Simulation summary

Calculations on thortveitite-type Mn₂As₂O₇ with r2SCAN+U yield a calculated density of 4.41 g cm⁻³ and a formation energy with respect to competing phases of -8 meV atom⁻¹.